At the r²SCAN level, BaReH9 (P63/mmc) shows a NN Re–H separation of 1.66 Å and a NN Ba–H separation of 2.77 Å. According to r²SCAN, Ba2Ga2SiO7 (P21) has a maximum Pockels coefficient r_max of 0.55 pm/V, a maximum electro-optic figure of merit n³r of 2.99 pm/V and a highest n³r normalized by the relative permittivity in the field direction of 0.33 pm/V. At the r2SCAN+rVV10 level, magnesium telluride (MgTe) (R-3m) (300 K) shows a κL along a of 9.1 W/(m K), a phonon thermal conductivity along b of 9.1 W/(m K) and a phonon thermal conductivity parallel to c of 1.4 W/(m K). At the r2SCAN+rVV10 and r2SCAN level, Ca3SnSe4 (P4/mmm) shows a centre of the most intense infrared absorption band of 37 1/cm, an IR intensity of the most intense mode of 1389 km/mol, a total IR intensity of 3526 km/mol and a wavenumber of the highest-lying longitudinal polar phonon of 252 1/cm. According to r²SCAN, thortveitite-type Sc2Ge2O7 (C2/m) (remark: has imaginary modes) has a maximum imaginary frequency in the phonon spectrum (given as negative) of -44 1/cm, a highest phonon frequency ω_max of 1078 1/cm and a maximum longitudinal phonon frequency at the Gamma point of 1077 1/cm. At the r²SCAN level, Ag2GaBO4 (I-4) shows a 1D u_rms(Ag) at 298 K of 0.120 Å, a 1D u_rms(Ga) at 298 K of 0.078 Å, a 1D u_rms(B) at 298 K of 0.081 Å and a 1D u_rms(O) at 298 K of 0.098 Å. According to r²SCAN, KBaB5O9 (P21/c) has a r.m.s. amplitude of vibration of potassium parallel to the a axis at 298 K of 0.107 Å, an rms displacement of K along the b axis at 298 K of 0.144 Å, a √⟨u_c²⟩ of K at 298 K of 0.117 Å, a r.m.s. amplitude of vibration of barium parallel to the a axis at 298 K of 0.088 Å, an rms displacement of Ba along the b axis at 298 K of 0.098 Å and a √⟨u_c²⟩ of Ba at 298 K of 0.104 Å. At the r²SCAN level, kesterite Cu2ZnGeS4 (I-4) shows a mean onsite force constant of the copper atoms of 66 N/m, a mean onsite force constant of the zinc atoms of 110 N/m, a mean onsite force constant of the germanium atoms of 230 N/m and a mean onsite force constant of the sulfur atoms of 160 N/m. According to r²SCAN, M-niobium(V) oxide has an average electronic dielectric constant of 4.80. According to r²SCAN, KTe3O6F (R-3) has an ε∞ of 3.83, an ionic dielectric constant ε_ion of 15.9, a real part of the refractive index of 1.96, a birefringence magnitude of 0.317, an optical reflectivity at photon energies below Eg of 0.105 and an electronic contribution to the polarizability of 21.1 Å³ per formula unit. According to r²SCAN, K2Cd(N3)4 (C2/m) (remark: without LO-TO splitting) has a maximum zone-center phonon frequency (no LO-TO splitting) of 2205 1/cm. At the HSE06+SOC level, TlBSe3 (Cc) shows an undoped thermopower S at 900 K with relaxation time inversely proportional to the DOS of -712 uV/K. According to HSE06+SOC, n-type carriers in ordered Sr0.5Ca0.5O (I41/amd) has a thermopower at 900 K for a doping level of 1e+18 cm⁻³ of -660 uV/K, a thermopower at 900 K for a doping level of 1e+19 cm⁻³ of -463 uV/K, a thermopower at 900 K for a doping level of 1e+20 cm⁻³ of -271 uV/K and a thermopower at 900 K for a doping level of 1e+21 cm⁻³ of -104 uV/K. At the r²SCAN level, YCu2O4 (I41/a) shows an average vibrational frequency of the yttrium atoms of 184 1/cm, an average vibrational frequency of the copper atoms of 252 1/cm and an average vibrational frequency of the oxygen atoms of 444 1/cm. At the r²SCAN level, CaRuO4 (P-1) shows a r.m.s. amplitude of vibration of calcium parallel to the a axis at 298 K of 0.097 Å, an rms displacement of Ca along the b axis at 298 K of 0.088 Å, a √⟨u_c²⟩ of Ca at 298 K of 0.087 Å, a r.m.s. amplitude of vibration of ruthenium parallel to the a axis at 298 K of 0.075 Å, an rms displacement of Ru along the b axis at 298 K of 0.075 Å and a √⟨u_c²⟩ of Ru at 298 K of 0.081 Å. According to r²SCAN, BaCa2In6O12 (P-6) has a NN In–O separation of 2.13 Å, a NN Ca–O separation of 2.38 Å and a NN Ba–O separation of 2.70 Å. At the r2SCAN and r2SCAN+rVV10 level, LiC5H3O2N4·2H2O (P1) shows an ε∞ of 2.75, an ionic dielectric constant ε_ion of 1.37, a real part of the refractive index of 1.66, a birefringence magnitude of 0.361, an optical reflectivity at photon energies below Eg of 0.061 and an electronic contribution to the polarizability of 16.4 Å³ per formula unit. According to r²SCAN, baddeleyite (zirconium dioxide) has a Fröhlich polaron binding energy Ep (hole) of 297 meV and a large-polaron binding energy for electrons of 248 meV. According to r²SCAN, hexagonal palladium monotelluride has an average linear thermal expansion coefficient at 300 K of 15.0 10⁻⁶/K, a mean CLTE, 300 K to 1000 K of 15.3 10⁻⁶/K, an αL (full QHA, 300 K) of 16.8 10⁻⁶/K, an electronic contribution to the CTE of 0.1 10⁻⁶/K, a mean Gruneisen coefficient γ(300 K) of 2.44 and a thermal pressure coefficient at 300 K of 4.6 MPa/K. At the r2SCAN+SOC level, holes in β-RuP4 (P-1) (remark: The undoped crystal's own electrons and holes change the coefficient by 10 μV/K or more up to 10¹⁸ per cm³ at 900 K, and the second set's often at heavier doping and lower temperature too. Those values hang on the gap, and on giving electrons and holes the same relaxation time. r2SCAN usually makes a gap too narrow. HSE06 gives these bands a gap of 1.92 eV) shows a thermopower at 900 K for a doping level of 1e+18 cm⁻³ of 731 uV/K, a thermopower at 900 K for a doping level of 1e+19 cm⁻³ of 550 uV/K, a thermopower at 900 K for a doping level of 1e+20 cm⁻³ of 353 uV/K and a thermopower at 900 K for a doping level of 1e+21 cm⁻³ of 163 uV/K. At the r²SCAN level, SrRhGe3 (I4mm) shows a 1D u_rms(Sr) at 0 K of 0.042 Å, a 1D u_rms(Rh) at 0 K of 0.035 Å and a 1D u_rms(Ge) at 0 K of 0.044 Å. At the r²SCAN level, La2O(CN2)2 (C2/c) (remark: without LO-TO splitting) shows a maximum zone-center phonon frequency (no LO-TO splitting) of 2048 1/cm. At the r²SCAN level, tungsten sulfoselenide (WSeS) (P-3m1) shows an electron-phonon contribution to the band gap temperature coefficient at 300 K (fixed lattice) of -0.16 meV/K, a band gap ZPR at fixed lattice parameters of -27 meV and a constant-volume vibrational band-gap renormalisation at 300 K of -60 meV. According to HSE06+SOC, valence-band holes in Li3Zn2SbO6 (C2/m) has a thermopower at 900 K for a doping level of 1e+18 cm⁻³ of 883 uV/K, a thermopower at 900 K for a doping level of 1e+19 cm⁻³ of 685 uV/K, a thermopower at 900 K for a doping level of 1e+20 cm⁻³ of 487 uV/K and a thermopower at 900 K for a doping level of 1e+21 cm⁻³ of 291 uV/K.